| compound | symmetry | case | functional | remark | lattice thermal conductivity within one 100 nm grain (a) [W/(m K)] | lattice thermal conductivity within one 100 nm grain (b) [W/(m K)] | lattice thermal conductivity within one 100 nm grain (c) [W/(m K)] |
|---|---|---|---|---|---|---|---|
| SrCa4Te5 | I4/mmm | at 300 K | r2SCAN+rVV10 | - | 5.2 | 5.2 | 2.6 |
| Ba1 F6 Pd1 Sr1 | Aea2 | absolute temperature 300 K | r2SCAN | - | 1.1 | 1.1 | 1.1 |
| AgMg2WO6 | P1 | at 600 K | r2SCAN | - | 2.0 | 1.7 | 1.9 |
| phenacite-type zinc orthogermanate | - | absolute temperature 300 K | r2SCAN | - | 2.5 | 2.5 | 4.8 |
| In1 Pt2 Sb1 Zr2 | I-42d | absolute temperature 600 K | r2SCAN | - | 4.3 | 4.3 | 4.0 |
| Pd1 Pt4 S8 | R-3m | absolute temperature 600 K | r2SCAN | metallic, and in good metals electrons carry most of the heat; the lattice part leaves out scattering by electrons, so may be too high | 1.6 | 1.6 | 0.33 |
| Mn1 Nb4 O12 | P1 | absolute temperature 600 K | r2SCAN+U | - | 2.4 | 2.4 | 1.9 |
| Mg2Ni3O8 | C2/m | at 300 K | r2SCAN+U | - | 9.2 | 17 | 17 |
| Cl7 Cu2 Rb3 | Ccce | absolute temperature 300 K | r2SCAN+rVV10 | - | 0.59 | 0.44 | 0.58 |
| potassium calcium bromide | Pnma | absolute temperature 300 K | r2SCAN+rVV10 | - | 0.64 | 0.67 | 0.51 |
| Au1 Ga1 Se2 | Cc | absolute temperature 300 K | r2SCAN+rVV10 | - | 1.0 | 0.58 | 0.72 |
| Co2 In1 O6 Sn1 | R3 | absolute temperature 300 K | r2SCAN+U | - | 6.8 | 6.8 | 6.3 |
| B1 Cl6 Sc4 | Pbam | absolute temperature 600 K | r2SCAN | metallic, and in good metals electrons carry most of the heat; the lattice part leaves out scattering by electrons, so may be too high | 0.84 | 0.88 | 4.0 |
| Ga1 O6 Te1 Y1 | P-31c | absolute temperature 300 K | r2SCAN | - | 7.1 | 7.1 | 5.8 |
| ZnPtF6 | R-3 | at 600 K | r2SCAN | - | 2.6 | 2.6 | 3.5 |
| Ba2 Ca1 Se3 | P-3m1 | absolute temperature 600 K | r2SCAN+rVV10 | - | 1.6 | 1.6 | 1.4 |